Calculated properties

At the r²SCAN+rVV10 level, the reaction SiMe2(nBu)(NMe2) → C8H20NSi* + H* (by C-H scission; SiMe2(nBu)(NMe2) = butyl(dimethylamino)dimethylsilane) on clean molybdenum (110) surface (1.12 nm² cell) (remark: crowded by its periodic images) shows a d_TS(C–H) of the bond cleaved in the reaction of 1.49 Å, a TS imaginary frequency (lower bound) of 1073 1/cm and a ZPE contribution to the energy of the transition state measured from the separated reactants of -0.19 eV.